## zinc-blende AlP in F-43m, on the r2SCAN structure
r²SCAN with independent particles and HSE06's gap, where absorption reaches 1 per μm results
remark: by direct transitions alone, 1.92 eV above the indirect gap
calculated optical gap E_opt: 4.21 eV
lab value: band gap = 2.45 eV (300 K)